DFT results

- barium calcium platinum oxide BaCaPt₃O₈ [No. 160]: PBE (remark: doubtful: it includes the strain energy of another functional's geometry) mixing energy relative to Ca₂Pt₃O₈ and Ba₂Pt₃O₈ in the R3̄m structure 26.14 meV per atom
- CSi5 [P-6m2], neutral C vacancy, 36-atom cell: PBEsol (remark: doubtful: a label or description may not fit the structure that was computed) density of states within about 0.4 eV of the Fermi energy 0.225 states/eV per atom
- nickel ruthenium silicide Ni₃RuSi₈ [No. 221]: LDA density of states within about 0.4 eV of the Fermi energy 0.249 states/eV per atom
- Li2TiWO6 [R3], Ta substituting for W, 1 in 4: WC (remark: doubtful) total spin moment ms of the cell 0.001 μ_B, largest on-site spin moment 0.000 μ_B